M11 run on ZnTiO3 (Pnma), on the lattice of ZnZrO3 (remark: doubtful: a control may not isolate what it is meant to, or may not be quite as described) finished: calculated band gap = 9.1 eV [experiment: unstrained ZnTiO3 (R-3): band gap 3.06 eV]
r²SCAN+D3(BJ)-ATM run on MgHg2Zn3Te6 (P3m1) finished: calculated band gap = 0.8 eV
MN12-SX run on RuPSe (P2_1/c) finished: calculated band gap = 0.9 eV
MS2 run on TaNbBi2 (Pmm2), +2% biaxial strain in the (010) plane finished: calculated band gap = 0.0 eV
optB88-vdW run on Zr2GaC MAX phase finished: calculated band gap = 0.0 eV
evGW@r²SCAN run on GaB2P3 (P3m1), at 4 GPa finished: calculated band gap = 0.9 eV
HSE06+D3(BJ) run on ZrTaSnS6 (P3m1), at 2 GPa finished: calculated band gap = 0.0 eV
rSCAN run on MoSiB4 (P6/mmm), on the lattice of MoAlB4 finished: calculated band gap = 0.0 eV